Calculations on a two-dimensional crystal of HTe2V [R3m] (1 layer) with rVV10 yield an IP of 5.03 eV.

Calculations on ordered Hf0.8Zr0.2S2 [C2/m] with PET-OMat-S+D3(BJ) (machine-learned potential) yield a formation energy from the elements of -1.70 eV per atom.

Calculations on a substitutional Ru impurity at the Fe site (Ru_Fe) in B2BaFe2O7 [R32] (1 in 6) with GGA-PBEsol (remark: not the ground state) yield a total spin magnetic moment of the cell of 24 μB and a highest spin moment of any atom of 3.692 μB.

Calculations on Co2Ni2TaZr [Imm2] with HSE06 hybrid DFT (remark: doubtful: the average over energy may be far from the value at the Fermi level itself, and can even change the other way) yield an electronic density of states near the Fermi level (within about 0.4 eV) of 0.557 states/eV per atom.

Calculations on N4Nb3V [P3m1] with GGA-PBEsol yield an electronic density of states near the Fermi level (within about 0.4 eV) of 0.480 states/eV per atom.

Calculations on the (11-20) surface of InS2Te [R-3m] (7.5 Å film) with r2SCAN+D3(BJ)-ATM yield a work function φ of 4.58 eV.

With SG4, we obtain for a neutral Zr vacancy in Al4Hf2ZrC6 [R-3m] (52-atom cell, from the pure elements) (remark: doubtful: it includes the strain energy of another functional's geometry) a formation energy of 10.09 eV.

Calculations on CoCu2Pt [P4mm] with EAM (force field) yield a wavenumber of the lowest-lying optical phonon at the Brillouin zone centre (negative if imaginary) of 100.5 cm^-1.

With AM05, we obtain for GaInMn [Amm2] a net magnetization of 0.54 μ_B/atom.

Calculations on ZnTe [P6422] with HLE17 yield a computed widest band gap in the vicinity of the Fermi level of 0.931 eV and a computed ε(lowest unoccupied) − ε(highest occupied) of 0.931 eV. As measured, ZnTe (F-43m) has a band gap of 2.2 eV (approximate).

Calculations on Re substituting for Cu in MgCu2SiS4 [Pmn21] (1 in 8) with HSE06 hybrid DFT yield a ΔE_sub of 4.74 eV.

With HSE06 hybrid DFT, we obtain for Pb7S2Se2Te3 [C2/m] a computed widest band gap in the vicinity of the Fermi level of 0.928 eV and a computed ε(lowest unoccupied) − ε(highest occupied) of 0.928 eV.

With r2SCAN+D3(BJ), we obtain for Br2Mg2Se [C2/m] a density ρ of 3.983 g/cm³, an avg. NN distance r_NN of 2.678 Å and a mean nearest-neighbour (NN) distance of bromine for a coordination number of 3 of 2.668 Å.

Calculations on a neutral Zn interstitial (Zn_i) in AuPt4Zn10 [C2/m] (45-atom cell) with r2SCAN+SOC yield an electronic density of states near the Fermi level (within about 0.4 eV) of 0.318 states/eV per atom.

With r2SCAN meta-GGA, we obtain for a thin film exposing the (100) face of AlSi2Zr2 (about 8 Å thick (on the ordered crystal's own axes), with Sn for the outermost Al) an electronic density of states near the Fermi level (within about 0.2 eV) of 0.394 states/eV per atom.

With GGA-PBEsol, we obtain for Mn6Nb7 [R-3m] an electronic density of states near the Fermi level (within about 0.4 eV) of 1.337 states/eV per atom, a spin polarization near the Fermi level of 7.21 % and a highest spin moment of any atom of 0.366 μB.

With HSE06 hybrid DFT, we obtain for PuZn2 [Fd-3m] a net magnetization of 1.86 μ_B/atom.

With r2SCAN meta-GGA, we obtain for a substitutional Ba impurity at the La site (Ba_La) in AuLa2Ni2 [Cmmm] (12.5% Ba) an a-axis lattice constant of 4.003 Å, a unit-cell edge length b of 13.95 Å, a length of lattice vector c of 3.909 Å, a ⟨d⟩ from the doped site to its 10 NNs of 3.250 Å and a per-atom volume change ΔV/V_0 of 1.831 %.

With r2SCAN+rVV10, we obtain for a neutral missing Ni atom (v_Ni) (next to 8 Ni and 4 Sb) in HfNi6Sb [P4/mmm] (32-atom cell) an electronic density of states near the Fermi level (within about 0.4 eV) of 0.545 states/eV per atom.

Calculations on Ge substituting for P in LiMnPO5 [P-1] (1 in 4) with GGA-PBEsol yield a total spin magnetic moment of the cell of 1 μB and a highest spin moment of any atom of 2.257 μB.

With r2SCAN+SOC, we obtain for a substitutional In impurity at the Ge site (In_Ge) (site 1 of 3) in Cu3GaGe4La2 [P-4m2] (1 in 16) a ΔE_sub of 0.28 eV.

With HSE06 hybrid DFT, we obtain for a neutral missing Se atom (v_Se) (3-fold site) in Se3Ti2 [P2_1/m] (30-atom cell) (remark: doubtful: the average over energy may be far from the value at the Fermi level itself, and can even change the other way) an electronic density of states near the Fermi level (within about 0.4 eV) of 0.376 states/eV per atom.

Calculations on GeSc3Te2 [C2/c] with GGA-PBEsol yield an electronic density of states near the Fermi level (within about 0.4 eV) of 0.399 states/eV per atom, a modulus of rigidity (Hill average) of 44.46 GPa, an E_VRH of 110.8 GPa, a Poisson's ratio (Voigt–Reuss–Hill average) of 0.246, a longitudinal sound velocity v_l (polycrystalline) of 4.877 km/s and a polycrystalline transverse sound velocity of 2.830 km/s.

With SevenNet-l3i5 (machine-learned potential), we obtain for Ag substituting for Ni in CoNi2CuAl4 [R-3m] (1 in 8) a ΔE_sub of 1.82 eV.

Calculations on the (11-20) surface of Cu2PtRh [R3m] (6.6 Å film) with HSE06 hybrid DFT (remark: doubtful: it includes the strain energy of another functional's geometry) yield a γ_surf of 1.91 J/m^2.

With HISS, we obtain for a neutral missing Zr atom (v_Zr) in AlScTiZr [P4/nmm] (32-atom cell) an electronic density of states near the Fermi level (within about 0.4 eV) of 0.757 states/eV per atom.

Calculations on a neutral Zr vacancy (14-fold site) in Zr6NiGa2 [P-62m] (27-atom cell, from the pure elements) with TM (remark: doubtful: it includes the strain energy of another functional's geometry) yield a formation energy of 3.27 eV.

Calculations on NiPt3S8 [R-3m] with HSE06+D3 yield an a-axis lattice constant of 6.923 Å, a length of lattice vector c of 16.63 Å, a density ρ of 6.497 g/cm³, an avg. NN distance r_NN of 2.303 Å and a mean nearest-neighbour (NN) distance of platinum for a coordination number of 6 of 2.362 Å.

Calculations on ordered Zr0.5Ti0.5Pd3 [P6_3/mmc] with EAM (force field) yield a V/N of 16.4 Å³ per atom.

With HISS, we obtain for Ag2CaS4Sn [I-42m] a computed widest band gap in the vicinity of the Fermi level of 2.681 eV and a computed ε(lowest unoccupied) − ε(highest occupied) of 2.681 eV.

Calculations on a neutral missing C atom (v_C) in CSn2Y4 [I4/mmm] (35-atom cell, from the pure elements) with r2SCAN meta-GGA yield a formation energy of 1.81 eV.

With GGA-PBEsol, we obtain for AlB2GaP4 [Cm] an electron effective mass m* of 0.37 mₑ.